Computed values

Crystal & Symmetry & Method & Formation enthalpy [eV per atom] \\
\hline
H2Al2TeSeO10 & C2 & SevenNet-0+D3(BJ) (machine-learned potential) & -1.54 \\